Crystal & Symmetry & Theory & Result \\
\hline
Ti2PdSi2 & #127 & DFT-r2SCAN & electrons per atom (filled shells, Ti 3d) 3.0; band centre from the Fermi level (filled shells, Ti 3d) -2.07 eV; electrons per atom (filled shells, Pd 4d) 9.2; band centre from the Fermi level (filled shells, Pd 4d) -4.30 eV; electrons per atom (filled shells, Si 3p) 3.0; band centre from the Fermi level (filled shells, Si 3p) -4.04 eV \\
Ca3Pd2In3 & #189 & DFT-r2SCAN & reflectance (450 nm) 59 %; reflectance (550 nm) 59 %; reflectance (633 nm) 61 %; reflectance (650 nm) 62 % \\
Sr3IrGa & #59 & DFT-r2SCAN & reflectance (450 nm) 41 %; reflectance (550 nm) 41 %; reflectance (633 nm) 48 %; reflectance (650 nm) 49 % \\
Sc3Pd4P4 & Immm & DFT-r2SCAN & formation energy -1.09 eV per atom \\
Li4NdHo3Se8 & R-3m & DFT-r2SCAN & formation energy -1.95 eV per atom \\
MnNiPd3 & #63 & DFT-r2SCAN & volume 14.0 Å³ per atom \\
MnFeAl2 & I4/mmm & DFT-r2SCAN & field gradient Vzz (Al) -0.89 ×10²¹ V/m²; field gradient's asymmetry (Al) 0.00; quadrupole coupling size (Al) 3.16 MHz; highest NQR line (Al) 0.948 MHz \\
Ba6As2PO & #14 & r²SCAN+rVV10 & magnetic moment 0.10 μB per atom \\
NaGaNb(PO4)3 & #161 & DFT-r2SCAN & electrons per atom (filled shells, Ga 4s) 0.5; band centre from the valence band top (filled shells, Ga 4s) -8.04 eV; electrons per atom (filled shells, Ga 4p) 0.8; band centre from the valence band top (filled shells, Ga 4p) -5.57 eV; electrons per atom (filled shells, Nb 4d) 2.5; band centre from the valence band top (filled shells, Nb 4d) -4.95 eV \\
CrO3 & Amm2 & r²SCAN+rVV10 & mean Bader basin volume (Cr) 7.1 Å³; mean Bader basin volume (O) 16.6 Å³ \\
matlockite-type samarium oxychloride & - & DFT-r2SCAN & mean Bader charge (Sm) 2.17 e; mean Bader charge (O) -1.38 e; mean Bader charge (Cl) -0.80 e \\
Zr2GaSi & #38 & DFT-r2SCAN & plasma frequency 3.74 eV; rms Fermi velocity 4.91 ×10⁵ m/s; resistivity times mean free path 17.8 ×10⁻¹⁶ Ω m²; lowest plasma frequency 2.87 eV; highest plasma frequency 4.89 eV; resistivity times mean free path along best axis 10.4 ×10⁻¹⁶ Ω m² \\
FeRh6Pt & #187 & r²SCAN + SOC & magnetic anisotropy constant 0.47 MJ/m³; magnetic anisotropy energy 0.32 meV per magnetic atom \\
Sr2AuGaP & P21/m & r²SCAN+rVV10 & wavelength (dip in reflectance) 610 nm; reflectance (dip in reflectance) 30 % \\
CeYSeS & #160 & DFT-r2SCAN & states at the Fermi level per eV per atom of its element (Ce 5d) 0.63; states at the Fermi level per eV per atom of its element (Ce 4f) 0.76; states at the Fermi level per eV per atom of its element (Y 4d) 0.56; states at the Fermi level per eV per atom of its element (Se 4p) 0.056; states at the Fermi level per eV per atom of its element (S 3p) 0.044 \\
SrZnGa2Ge & #44 & DFT-r2SCAN & plasma frequency 3.87 eV; rms Fermi velocity 7.60 ×10⁵ m/s; resistivity times mean free path 26.6 ×10⁻¹⁶ Ω m²; lowest plasma frequency 2.91 eV; highest plasma frequency 4.65 eV; resistivity times mean free path along best axis 19.3 ×10⁻¹⁶ Ω m² \\
Sc2HfIr2 & #164 & DFT-r2SCAN & formation energy -0.94 eV per atom \\
Sr2MnAlTe5 & #36 & r²SCAN+rVV10 & plasma frequency 1.07 eV; rms Fermi velocity 2.44 ×10⁵ m/s; resistivity times mean free path 126 ×10⁻¹⁶ Ω m²; lowest plasma frequency 0.49 eV; highest plasma frequency 1.35 eV; resistivity times mean free path along best axis 89.1 ×10⁻¹⁶ Ω m² \\
TlCuPu2Se4 & #63 & r²SCAN+rVV10 & electrons per atom (filled shells, Pu 5f) 5.3; band centre from the valence band top (filled shells, Pu 5f) -0.90 eV; electrons per atom (filled shells, Se 4p) 4.5; band centre from the valence band top (filled shells, Se 4p) -3.06 eV \\
Ca2MgRh4As3 & #115 & DFT-r2SCAN & nearest neighbours (Rh–As) 2.38 Å; nearest neighbours (Mg–Rh) 2.56 Å; nearest neighbours (Ca–Rh) 3.12 Å \\
C2H6N4O4PRb & Fdd2 & r²SCAN + SOC & valence spin splitting 0.00 meV; conduction spin splitting 1 meV \\
Ba2CdReO6 & #225 & DFT-r2SCAN & site moments (Re) 0.44 μB \\
AgV(SO4)2 & #148 & DFT-HSE06 & calculated least direct gap 3.49 eV \\
LiEuGdS3 & #12 & DFT-r2SCAN & largest spin moment within a sphere 6.97 μB \\
quaternary Heusler MnFeCoGe & - & DFT-r2SCAN & states at the Fermi level 0.48 per eV per atom \\
KSr3(CO3)4 & #155 & DFT-r2SCAN & magnetisation 0.038 T; spin polarisation at Fermi level -97 % \\
HgNO2 (mercurous nitrite) & #14 & r²SCAN+rVV10 shifted to the HSE06 gap & refractive index at long wavelengths 2.08; electronic permittivity 4.34; refractive index at 589 nm 2.20; birefringence at long wavelengths 0.417; birefringence at 589 nm 0.500; Abbe number 12 \\
La2RhGe & #38 & DFT-r2SCAN & field gradient Vzz (Rh) -9.15 ×10²¹ V/m²; field gradient's asymmetry (Rh) 0.40; field gradient Vzz (Ge) -4.32 ×10²¹ V/m²; field gradient's asymmetry (Ge) 0.68; quadrupole coupling size (Ge) 20.5 MHz; highest NQR line (Ge) 3.28 MHz \\
C6H10Cl6O2 & #14 & r²SCAN+rVV10 & electron mass (at 5° from a) 2.4 m_e; electron mass (along b) 12 m_e; electron mass (at 5° from the normal to the ab plane) 20 m_e \\
CeU2O7 & #12 & r²SCAN+U & formation energy -3.50 eV per atom \\
Cs2La2US6 & #12 & r²SCAN+rVV10 & distance to the next valence band of its spin 0.05 eV \\
Rb2EuMgSb2 & P-4m2 & r²SCAN+rVV10 & electron effective mass 0.32 electron masses \\